DFT results

Compound	System	Method	Remark	min E_seg vs. substitutional solute in bulk RhAl (E_seg < 0: segregation favored) [eV]
P substituting for Rh at the Σ3 (111)[1-10] symmetric tilt grain boundary in CsCl-type RhAl	one solute atom per 0.61 nm²	RPBE	not checked against measurements; the solute relaxes over 1 Å off that site	-1.89